compound; case; method; remark; result
OH-terminated SiO2(101) (α-cristobalite, single silanols, 4.9 OH nm⁻²); "etch step (*O)3SiF + H2O(g) → (*O)2SiF(OH) + *OH (H2O breaking the Si-O back bond; biaxially strained by -2%), in-plane cell area of 1.57 nm²"; rev-vdW-DF2//r²SCAN+rVV10; not checked against measurements; "E_ads = E(surface + reactant) − E(surface) − E(reactant) -0.66 eV; relative energy of the product (separated reactants = 0) 0.00 eV; net energy change from non-interacting reactants to product at the preferred site among those tested -0.22 eV"
bare (100) facet of TiN; etch step CF4(g) → CF3 (on 2 Ti) + F (on 1 Ti) (CF4 breaking its C-F bond), cell area 1.16 nm²; rev-vdW-DF2//r²SCAN+rVV10; not checked against measurements; "E_ads of the reactant prior to reaction (more negative = stronger binding) -0.20 eV; energy of reaction, separated reactants to product -2.23 eV"
Si(100)-(2×1), with one I on each dimer atom; etch step (*Si)2(*SiI)SiI + NH3(g) → (*Si)2(*SiI)Si(NH2) + HI(g) (NH3 replacing I), 1.18 nm² cell; HSE06-D3(BJ)//r²SCAN+rVV10 with a ωB97M-V cluster correction; "not checked against measurements; includes the strain of a crowded layer"; "E_ads = E(surface + reactant) − E(surface) − E(reactant) -0.13 eV; net energy change from isolated reactants to isolated products 0.38 eV; energy change on forming the adsorbed products from the separated reactants 0.13 eV; desorption energy E_des of the volatile product 0.25 eV"
hydroxylated (0001) surface of hexagonal La2O3 with 10.0 OH groups per nm²; "reaction O-Ta(NtBu)(NEt2)2* + H2O → O-Ta(NtBu)(NEt2)(OH)* + HNEt2 (co-reactant's ligand exchange; following O-H* + Ta(NtBu)(NEt2)3 → O-Ta(NtBu)(NEt2)2* + HNEt2; the grafted Ta is bonded to one O and one OH of the surface), surface supercell of 1.20 nm²"; RPBE//r²SCAN+rVV10; not checked against measurements; "adsorption energy before reaction, E(adsorbed) − E(separated) -0.21 eV; E(separated products) − E(separated reactants) -1.12 eV; E(separated products, best site found) − E(separated reactants) -1.46 eV; pre-desorption reaction energy, from separated reactants to adsorbed products -0.14 eV; desorption energy of the gas-phase product -0.97 eV"
clean Ge(100)-p(2×2) with buckled dimers; reaction H2 → H* + H* (dissociative adsorption), surface supercell of 1.28 nm²; HSE06-D3(BJ)//r²SCAN+rVV10; not checked against measurements; "adsorption energy before reaction, E(adsorbed) − E(separated) -0.10 eV; product energy referenced to the separated reactants -0.97 eV; product energy referenced to the separated reactants, at the energetically preferred site found -1.21 eV"
β-Si3N4(0001) surface with 6.0 NH2/nm² and 6.0 NH/nm²; "reaction N-Zr(NEtMe)3* + N2H4 → N-Zr(NEtMe)2(NHNH2)* + HNEtMe (co-reactant's ligand exchange; following N-H* + Zr(NEtMe)4 → N-Zr(NEtMe)3* + HNEtMe; the grafted Zr is bonded to one NH and one NH2 of the surface), simulation cell of area 1.50 nm²"; rev-vdW-DF2//r²SCAN+rVV10; "not checked against measurements; includes a rearrangement of the surface"; E(pre-reaction complex) − E(surface) − E(gas-phase reactant) -0.77 eV
hydroxylated monoclinic ZrO2(001), with 7.5 bridging OH per nm²; "reaction O-AlMe(OiPr)* + H2O → O-Al(OH)(OiPr)* + CH4 (co-reactant's ligand exchange; following O-H* + AlMe2(OiPr) → O-AlMe(OiPr)* + CH4; the grafted Al is bonded to two O and one OH of the surface), 1.07 nm² cell"; rev-vdW-DF2//r²SCAN+rVV10; not checked against measurements; "E(pre-reaction complex) − E(surface) − E(gas-phase reactant) -0.90 eV; net energy change from isolated reactants to isolated products -0.98 eV; reaction energy at the best site found, after byproduct desorption and relative to the separated reactants -1.52 eV; pre-desorption reaction energy E_rxn (vs. separated reactants) -1.11 eV; E_des of the gas-phase product 0.13 eV"
amorphous-phase AlF3; ligand transfer F* + BCl3 → Cl* + BFCl2, which hands Cl to a top Al atom (originally bonded to 5 F), cell area 1.39 nm²; RPBE//r²SCAN+rVV10; "not checked against measurements; one site of one small amorphous model"; "E_ads of the reactant prior to reaction (more negative = stronger binding) 0.10 eV; energy of reaction between the separated reactants and the separated products -0.21 eV; energy of the adsorbed product state with respect to the separated reactants -0.14 eV; desorption energy of the volatile product -0.07 eV"
otherwise H-terminated 3C-SiC(001)-(2×1) surface; "reaction C2H4(g) → C2H4* (addition to dangling bonds; one C atom bonds to each site) at the two atoms of one dimer (bare Si and bare Si), surface supercell of 1.52 nm²"; rev-vdW-DF2//r²SCAN+rVV10; "not checked against measurements; its electronic state is in doubt; one of the step's bonds has already formed"; adsorption energy before reaction, E(adsorbed) − E(separated) -0.70 eV
bare monoclinic HfO2(-111); reaction GaEt3 → GaEt2* + Et* (dissociative adsorption), 1.31 nm² cell; RPBE//r²SCAN+rVV10; not checked against measurements; "adsorption energy before reaction, E(adsorbed) − E(separated) 0.23 eV; product energy referenced to the separated reactants 0.52 eV; product energy referenced to the separated reactants, at the energetically preferred site found 0.55 eV"
otherwise clean InN(10-10); "reaction H2(g) + C2H5* → H* + C2H6(g) (exchange with a surface group; the molecule's H atom bonds to the surface group's C atom, and the rest of the molecule stays on the surface) at a surface In atom, a neighbouring N bears H, 1.61 nm² cell"; r²SCAN+rVV10; not checked against measurements; "adsorption energy before reaction, E(adsorbed) − E(separated) -0.15 eV; E(separated products) − E(separated reactants) 0.19 eV; pre-desorption reaction energy, from separated reactants to adsorbed products -0.23 eV; desorption energy of the gas-phase product 0.41 eV"
hydroxylated β-Ga2O3(010) with 5.8 terminal and 5.8 bridging OH/nm²; "reaction O-ZnCl* + H2O → O-Zn(OH)* + HCl (co-reactant's ligand exchange; following O-H* + ZnCl2 → O-ZnCl* + HCl; the grafted Zn is bonded to one O and two OH of the surface), surface supercell of 1.37 nm²"; rev-vdW-DF2//r²SCAN+rVV10; "not checked against measurements; the reference surface relaxed to a lower form"; "adsorption energy before reaction, E(adsorbed) − E(separated) -0.71 eV; E(separated products) − E(separated reactants) 0.92 eV; E(separated products, best site found) − E(separated reactants) 0.70 eV; pre-desorption reaction energy, from separated reactants to adsorbed products 0.67 eV; desorption energy of the gas-phase product 0.24 eV"